{"compound": "(NH4)2Mn(H2P2O7)2·2H2O", "space_group": "P-1", "method": "r2SCAN+U+rVV10", "magnetisation [T]": 0.16}
{"compound": "Fe4Rh", "space_group": "I4/mmm", "method": "r2SCAN meta-GGA", "magnetisation [T]": 2.30, "spin polarisation at Fermi level [%]": -44, "expt.": "Fe0.8Rh0.2 (alloy): saturation moment per atom 2.42 μB"}
{"compound": "Ti3Co2Pt", "space_group": "P4/mmm", "method": "r2SCAN meta-GGA", "magnetisation [T]": 0.39, "spin polarisation at Fermi level [%]": 51}
{"compound": "LiBa4Y2Cu5O14", "space_group": "Fmm2", "method": "r2SCAN meta-GGA", "magnetisation [T]": 0.001, "spin polarisation at Fermi level [%]": -5}